DFT results

Task: estimate the GGA-PBEsol result for LiMg<sub>2</sub>Mn<sub>3</sub>O<sub>8</sub> (space group No. 160).
Answer: lattice parameter a 5.728 angstrom, unit-cell parameter c 14.51 angstrom, density ρ 4.210 g/cc, average nearest-neighbor distance ⟨d<sub>NN</sub>⟩ 1.920 angstrom and average distance d<sub>avg</sub> from Mg to the 4 nearest atoms 1.993 angstrom

Q: What does PBE+D3(BJ) give for BiSbTe<sub>3</sub> (space group No. 160)?
A: The lattice parameter a is 4.328 angstrom, the unit-cell parameter c is 30.08 angstrom, the density ρ is 7.285 g/cc, the average nearest-neighbor distance ⟨d<sub>NN</sub>⟩ is 3.063 angstrom and the average spacing between neighboring layers is 10.03 angstrom.

Q: What does GGA-PBEsol give for TaSiC<sub>2</sub> (space group No. 156)?
A: The lattice parameter a is 3.215 angstrom and the unit-cell parameter c is 16.32 angstrom.

Q: What does GGA-PBEsol give for moganite (SiO<sub>2</sub>)?
A: The lattice parameter a is 13.90 angstrom, the b is 4.929 angstrom, the unit-cell parameter c is 8.795 angstrom, the density ρ is 2.552 g/cc, the average nearest-neighbor distance ⟨d<sub>NN</sub>⟩ is 1.620 angstrom and the conventional-cell β is 128.9 °.
Experimentally, SiO2 (hexagonal quartz-like) has a density of 2.65 g/cm³.

Q: What does GGA-PBE give for CdZnO<sub>2</sub> (space group No. 115)?
A: The lattice parameter a is 3.413 angstrom, the unit-cell parameter c is 4.954 angstrom, the density ρ is 6.036 g/cc, the average nearest-neighbor distance ⟨d<sub>NN</sub>⟩ is 2.063 angstrom and the average distance d<sub>avg</sub> from Cd to the 4 nearest atoms is 2.212 angstrom.

Q: What does PBE+D3(BJ) give for Ga<sub>2</sub>TeSe (space group No. 156)?
A: The lattice parameter a is 3.936 angstrom, the unit-cell parameter c is 16.14 angstrom, the density ρ is 5.306 g/cc, the average nearest-neighbor distance ⟨d<sub>NN</sub>⟩ is 2.512 angstrom and the average spacing between neighboring layers is 8.069 angstrom.

Task: estimate the GGA-PBE result for the Cu<sub>Ag</sub> defect in AgCdVO<sub>4</sub> (space group No. 62) (1 in 4).
Answer: lattice parameter a 10.06 angstrom, b 7.024 angstrom, unit-cell parameter c 5.453 angstrom, average bond length at the dopant site (4 nearest neighbors) 2.187 angstrom and per-atom volume change ΔV/V<sub>0</sub> -1.475 %

Q: What does GGA-PBE give for SnSiGe<sub>2</sub> (space group No. 160)?
A: The lattice parameter a is 4.175 angstrom and the unit-cell parameter c is 20.54 angstrom.

Task: estimate the r²SCAN result for the Zn<sub>Ga</sub> defect in Ag<sub>3</sub>Ga (space group No. 221) (1 in 8).
Answer: lattice parameter a 4.072 angstrom, average bond length at the dopant site (12 nearest neighbors) 2.870 angstrom and per-atom volume change ΔV/V<sub>0</sub> -0.538 %

Task: estimate the r²SCAN result for the Sn<sub>P</sub> defect in a sheet of P (1 in 32).
Answer: lattice parameter a 3.281 angstrom, geometric thickness (center to center of the outermost atoms) 1.867 angstrom, average bond length at the dopant site (3 nearest neighbors) 2.695 angstrom and relative variation of the area per atom 0.800 %

Task: estimate the GGA-PBE result for the Se<sub>S</sub> defect in linnaeite (Co<sub>3</sub>S<sub>4</sub>) (6.25% Se).
Answer: lattice parameter a 9.323 angstrom, average bond length at the dopant site (4 nearest neighbors) 2.344 angstrom and per-atom volume change ΔV/V<sub>0</sub> 0.996 %

Task: estimate the GGA-PBE result for In3AlGa2P3As3 (space group P31m).
Answer: lattice parameter a 7.126 angstrom and unit-cell parameter c 6.823 angstrom